r2SCAN run on CdP2 (I4122), carriers: holes, per-atom: 0.1 finished: superconducting temperature with 0.1 holes per atom in r2SCAN = 5.3 K, superconducting temperature by anisotropic theory with 0.1 holes per atom in r2SCAN = 6.0 K, electron-phonon coupling λ with 0.1 holes per atom in r2SCAN = 0.73, logarithmic mean energy of the phonons that couple with 0.1 holes per atom in r2SCAN = 13.3 meV
r2SCAN run on orthorhombic BeAsP (Pna21), carriers: holes, per-atom: 0.1 (remark: the doped crystal may be unstable) finished: superconducting temperature with 0.1 holes per atom in r2SCAN = 36.3 K, superconducting temperature by anisotropic theory with 0.1 holes per atom in r2SCAN = 36.3 K, electron-phonon coupling λ with 0.1 holes per atom in r2SCAN = 1.62, logarithmic mean energy of the phonons that couple with 0.1 holes per atom in r2SCAN = 20.2 meV
r2SCAN run on hexagonal gallium(II) sulfide, carriers: holes, per-atom: 0.1 finished: superconducting temperature with 0.1 holes per atom in r2SCAN = 2.8 K, superconducting temperature by anisotropic theory with 0.1 holes per atom in r2SCAN = 3.1 K, electron-phonon coupling λ with 0.1 holes per atom in r2SCAN = 0.59, logarithmic mean energy of the phonons that couple with 0.1 holes per atom in r2SCAN = 12.1 meV
r2SCAN run on Y2S3 (Pnma), carriers: holes, per-atom: 0.1 finished: superconducting temperature with 0.1 holes per atom in r2SCAN = 1.3 K, superconducting temperature by anisotropic theory with 0.1 holes per atom in r2SCAN = 1.2 K, electron-phonon coupling λ with 0.1 holes per atom in r2SCAN = 0.45, logarithmic mean energy of the phonons that couple with 0.1 holes per atom in r2SCAN = 16.9 meV
r2SCAN run on HgCdGeS4 (I-4), carriers: holes, per-atom: 0.1 finished: superconducting temperature with 0.1 holes per atom in r2SCAN = 0.7 K, superconducting temperature by anisotropic theory with 0.1 holes per atom in r2SCAN = 0.8 K, electron-phonon coupling λ with 0.1 holes per atom in r2SCAN = 0.46, logarithmic mean energy of the phonons that couple with 0.1 holes per atom in r2SCAN = 9.4 meV
r2SCAN run on trigonal KHg2NbMo2Te3Se3 (P31m), carriers: holes, per-atom: 0.1 finished: superconducting temperature with 0.1 holes per atom in r2SCAN = 9.5 K, superconducting temperature by anisotropic theory with 0.1 holes per atom in r2SCAN = 9.9 K, electron-phonon coupling λ with 0.1 holes per atom in r2SCAN = 1.04, logarithmic mean energy of the phonons that couple with 0.1 holes per atom in r2SCAN = 11.0 meV
r2SCAN run on pyrite-type SiN2, carriers: holes, per-atom: 0.1 finished: superconducting temperature with 0.1 holes per atom in r2SCAN = 0.2 K, superconducting temperature by anisotropic theory with 0.1 holes per atom in r2SCAN = 0.2 K, electron-phonon coupling λ with 0.1 holes per atom in r2SCAN = 0.28, logarithmic mean energy of the phonons that couple with 0.1 holes per atom in r2SCAN = 71.1 meV
r2SCAN run on LiBeN (R3m), carriers: holes, per-atom: 0.1 finished: superconducting temperature with 0.1 holes per atom in r2SCAN = 33.7 K, superconducting temperature by anisotropic theory with 0.1 holes per atom in r2SCAN = 33.7 K, electron-phonon coupling λ with 0.1 holes per atom in r2SCAN = 0.90, logarithmic mean energy of the phonons that couple with 0.1 holes per atom in r2SCAN = 49.4 meV
r2SCAN run on trigonal YCuTe2 (P3m1), carriers: holes, per-atom: 0.1 finished: superconducting temperature with 0.1 holes per atom in r2SCAN = 0.0 K, superconducting temperature by anisotropic theory with 0.1 holes per atom in r2SCAN = 0.0 K, electron-phonon coupling λ with 0.1 holes per atom in r2SCAN = 0.17, logarithmic mean energy of the phonons that couple with 0.1 holes per atom in r2SCAN = 9.8 meV
r2SCAN run on As2SeS2 (P21), carriers: holes, per-atom: 0.1 finished: superconducting temperature with 0.1 holes per atom in r2SCAN = 8.3 K, superconducting temperature by anisotropic theory with 0.1 holes per atom in r2SCAN = 8.8 K, electron-phonon coupling λ with 0.1 holes per atom in r2SCAN = 1.22, logarithmic mean energy of the phonons that couple with 0.1 holes per atom in r2SCAN = 7.6 meV
r2SCAN run on orthorhombic beryllium silicon nitride (Pna21), carriers: holes, per-atom: 0.1 finished: superconducting temperature with 0.1 holes per atom in r2SCAN = 13.4 K, superconducting temperature by anisotropic theory with 0.1 holes per atom in r2SCAN = 13.7 K, electron-phonon coupling λ with 0.1 holes per atom in r2SCAN = 0.61, logarithmic mean energy of the phonons that couple with 0.1 holes per atom in r2SCAN = 51.3 meV
r2SCAN run on RhP2 (Pbca), carriers: holes, per-atom: 0.1 finished: superconducting temperature with 0.1 holes per atom in r2SCAN = 3.8 K, superconducting temperature by anisotropic theory with 0.1 holes per atom in r2SCAN = 3.9 K, electron-phonon coupling λ with 0.1 holes per atom in r2SCAN = 0.52, logarithmic mean energy of the phonons that couple with 0.1 holes per atom in r2SCAN = 26.0 meV